{"compound": "Al(CH3)I2 adsorbed on Mo(110)", "method": "optB88-vdW//rev-vdW-DF2", "remark": "the same calculation in rev-vdW-DF2 missed its lab check on binding energies; a bond is so stretched that an adsorbate may be little more than its pieces; a pose with a barely broken bond is lower; some starts fell apart, so it may be short-lived", "harmonic ΔG_ads at 200 °C, 10 Pa [eV]": -2.63, "harmonic ΔG_ads at 300 °C, 10 Pa [eV]": -2.35, "harmonic ΔG_ads at 400 °C, 10 Pa [eV]": -2.08}
{"compound": "Al(Me-amd)(C2H5)2 on NiAl(110) terminated by both Al and Ni", "system": "Me-amd: N,N'-dimethylacetamidinate", "method": "rev-vdW-DF2", "remark": "this method missed its lab check on binding energies", "harmonic ΔG_ads at 200 °C, 10 Pa [eV]": 0.28, "harmonic ΔG_ads at 300 °C, 10 Pa [eV]": 0.63, "harmonic ΔG_ads at 400 °C, 10 Pa [eV]": 0.99}
{"compound": "WBr3 on Si-terminated tetragonal WSi2(112)", "method": "optB88-vdW//rev-vdW-DF2", "remark": "the same calculation in rev-vdW-DF2 missed its lab check on binding energies", "harmonic ΔG_ads at 200 °C, 10 Pa [eV]": -3.98, "harmonic ΔG_ads at 300 °C, 10 Pa [eV]": -3.69, "harmonic ΔG_ads at 400 °C, 10 Pa [eV]": -3.40}
{"compound": "Rh(MeCp)(chd) adsorbed on Rh(111)", "system": "chd: 1,3-cyclohexadiene", "method": "rev-vdW-DF2", "remark": "this method missed its lab check on binding energies", "harmonic ΔG_ads at 200 °C, 10 Pa [eV]": -0.07, "harmonic ΔG_ads at 300 °C, 10 Pa [eV]": 0.20, "harmonic ΔG_ads at 400 °C, 10 Pa [eV]": 0.47}